First-principles data

When In2GaAlSbAs2P (Cm) is calculated with WC (remark: doubtful: it includes the strain energy of another functional's geometry), the alloy formation enthalpy from the Cm parent compounds In2GaAlAs3P and In2GaAlSb3P is 18.08 meV per atom.